First-principles data

r2SCAN+rVV10 predicts that orthorhombic YSeCl (Pmmn) has a formation energy of -2.41 eV per atom.

r2SCAN ΔSCF with a full core hole gives the dimer-reconstructed surface with H3C–Si–Si(O)(O)–OH units a O 1s shift of 0.75 eV, a Si 2p shift of the left atom of 0.51 eV and a Si 2p shift of the right atom of 2.69 eV.